DFT results

At the PBE0-D3(BJ)/SMD//B3LYP-D4 level, the aqueous cleavage of the Hf-O bond of Hf(OH)3-OAl(OH)2(H2O) (a cluster model of doped or mixed HfO2) by F⁻ (3 further explicit waters, etchant at 1 mol/L, a path on which the metal first binds the new group) (remark: this method missed its lab check; the metal has fewer neighbors than in many solids, so may react far more easily than its film; the metal may hold too few waters; ωB97M-V's barriers on metals are below measured ones; forms with a further bridge, which can be much lower, were left out) shows a Gibbs energy barrier at 25 °C (largest rise from the reactants or any minimum reached first) of 48.3 kJ/mol and a log10 of the Eyring rate per bond in s⁻¹ (25 °C, 1 mol/L of etchant) of 4.3.
According to DFT (r2SCAN), t-Hf₀.₅Zr₀.₅O₂:Sc (P42/nmc) with 6.25% Sc on the cation sublattice and 1.56% charge-compensating V_O on the O sublattice (clamped to the polar phase's (001) plane at -1% biaxial strain, in its own lowest orientation, one quasi-random Hf15Zr15Sc2O63 cell) (remark: not checked against measurements) has a mean optical permittivity of 4.88.
According to TASK on r2SCAN geometries, β-phase Ga₂O₃ (C2/m) doped on O sites to Cl/(Cl + O) = 1.67 at.% (9.5×10²⁰ Cl atoms/cm³) (periodic array of neutral dopants, site beside 3 Ga (1 of them tetrahedral), at the undoped r2SCAN lattice, no spin-orbit coupling) (remark: the same calculation in HSE06 missed its lab check) has a Fermi level above the valence band edge of 4.995 eV, a rise of the absorption edge of 0.948 eV, an optical effective mass of the electrons of 0.442 m_e and a unscreened plasma energy of 1.72 eV.
At the ωB97M-V//r2SCAN+rVV10 level, the reaction imidazole → N2C3H3* + H* (by N-H scission, opening one of the surface's Si-O bonds) on amorphous SiO₂ with 4.1 OH/nm² (1.45 nm² cell) (remark: r2SCAN+rVV10 missed its lab check on barriers; one patch of a glass that a learned potential made; the slab has a lower form) shows an activation barrier (from the adsorbed state) of 2.30 eV and a transition-state energy (relative to the separated reactants) of 1.04 eV.
According to PBEsol (partly with r2SCAN force constants) + T-matrix and Boltzmann transport, interstitial H in ZnInGaO4 (space group R3m) (ordered model, charge +1, no free-carrier scattering, 1e20 defects/cm³, averaged over directions) (remark: the same calculation in r2SCAN missed its lab check on dopants that give free carriers; the defect's scattering is probably a little low; the real, disordered material conducts heat much less well; rough, as an atom is too loosely held to be harmonic) has a lattice thermal conductivity at 300 K (with only the defect's force-constant change, as if it had no mass) of 16.9 W/(m K).
According to LAK with a full core hole on r2SCAN geometries, an O atom (neighbours In at 2.10 Å (which has 6 O), In at 2.12 Å (5 O), In at 2.14 Å (6 O)) in amorphous 3:1:1 indium-gallium-zinc oxide (defect-free, quenched sample 3, 1 eV broadening, energy scale calibrated to ZnO's measured peak) (remark: such values missed their lab check; a learned potential made the glass) has an onset of the O K-edge absorption (where the cross-section reaches 0.25 Mb) of 531.23 eV, a centroid of the O K-edge absorption (over 528 to 548 eV) of 538.20 eV, a peak energy of the O K-edge absorption (1st of 2 peaks) of 533.2 eV and a peak energy of the O K-edge absorption (2nd of 2 peaks) of 535.5 eV.
According to DFT (PBEsol), Pca2₁ HfO₂ with 3.12% C on the cation sites (stress-free, one quasi-random Hf31CO64 cell, uniform polarization reversal with oxygen crossing the cation planes, through Pbcm) (remark: the same calculation in r2SCAN+rVV10 missed its lab check; real films switch at far lower fields) has an intrinsic coercive field from the path's steepest slope (forward) of 27.0 MV/cm and an intrinsic coercive field from the path's steepest slope (backward) of 33.6 MV/cm.
At the DFT (r2SCAN) level, a Ga atom (bonded to 4 O; 2.69 Å from the defect) at interstitial H (charge -1; as a hydroxyl; nearest metals Zn at 2.4 Å, Ga at 2.5 Å, Zn at 2.6 Å, Ga at 2.7 Å and Zn at 2.7 Å) in amorphous 1:2:1 indium-gallium-zinc oxide (remark: such values missed their lab check; a learned potential made the glass; it may ionize in a larger cell; metals trap two of the electrons, and in HSE06 such forms are almost never as stable as charge +1) shows a quadrupole coupling C_Q of ⁷¹Ga of -14.7 MHz and a field-gradient asymmetry η of 0.03.
At the PW6B95-D3(BJ)//ωB97X-D3(BJ) level, the gas-phase protolysis Ir(EtCp)(chd) + N2H4 → Ir(NH2NH)(chd) + EtCpH (EtCpH: 1-ethylcyclopentadiene, chd: 1,3-cyclohexadiene) (remark: the same calculation in ωB97M-V missed its lab check on transition metals' reaction enthalpies) shows a reaction enthalpy at 298 K of 159.7 kJ/mol.
According to transition-state theory on rev-vdW-DF2//r2SCAN+rVV10, the reaction Cl* + H* → HCl(g) (recombinative desorption) at facing atoms of two dimer rows (Ge-Cl and Ge-H) on otherwise clean silicon (001)-(2×1) surface (2.36 nm² cell) (remark: r2SCAN+rVV10 missed its lab check on barriers; a state with two lone dangling bonds may have a lower, spin-polarized form; the products lie above the transition state) has a log10 of the rate constant of crossing the barrier in s⁻¹ (400 °C) of 6.3, a log10 of the rate constant of crossing the barrier in s⁻¹ (600 °C) of 8.0, a log10 of the rate constant of crossing the barrier in s⁻¹ (800 °C) of 9.0 and a log10 of the rate constant of crossing the barrier in s⁻¹ (1000 °C) of 9.7.
At the r2SCAN+rVV10 level, Rh single atom on pristine 1H-phase MoS₂ monolayer, free-standing (remark: not checked against measurements) shows a barrier to pass through the sheet from where it lands of 4.11 eV.
According to RPBE on rescaled rev-vdW-DF2 geometries, a single Si_Mo defect on a site 2.3 Å under the stepped (321) surface of Mo (remark: the same calculation in rev-vdW-DF2 missed its lab check on pure metals) has a substitution energy (Si taken from solid Si, Mo returned to solid Mo) of -0.35 eV and a segregation energy (from the like site 4.0 Å deep, negative if this site is favored) of 0.00 eV.
At the LC-ωPBE level, an N dangling bond (backed by three Ga) near the interface of Si3N4 on the polar faces of GaN (0.9 Å into the GaN from interface 2, the N face, (000-1), of GaN against Si3N4, total charge 0, reaction: N• + H2 → N-H + H) (remark: one path at one site in one model; the released atom ends up bonded, not free; an end point may not be fully relaxed; the path dips below its end; not checked against measurements) shows an energy of the final state relative to the neutral dangling bond alone and H2 in the gas of -0.45 eV.
At the DFT (PBEsol) level, randomly placed Ti atoms on Si sites in TiSi2 (space group Fddd) (2.9 per 100 lattice sites, or 4% of the Si sites) shows a density of 4.20 g/cm³ and a volume change from the perfect crystal with as many sites (uncertain by 0.5 points or more) of 1.2 %.
According to DD-r2SCAN + one-dimensional multiphonon theory with HSE06 coupling, a manganese–vacancy defect pair (Mn_{Ga}–V_{Ga}) in gallium nitride (net spin 2 μB at charge -1 and 3 μB at charge -2) (remark: the spin is unsure; may be a broken-symmetry spin state; from an extrapolated curve; other routes probably dominate; such values missed their lab check badly, and real capture can be far faster) has a direct multiphonon capture cross-section at 300 K (electron capture at charge -1) of 2.2e-22 cm².
According to B2GP-PLYP-D3(BJ)//ωB97X-D3(BJ), the gas-phase dissociative ionization e⁻ + Zn(O2CH)2 → Zn(O2CH) + O2CH⁺ (rearranged) + 2 e⁻ (remark: not checked against measurements) has a thermochemical threshold energy at 0 K of 11.97 eV.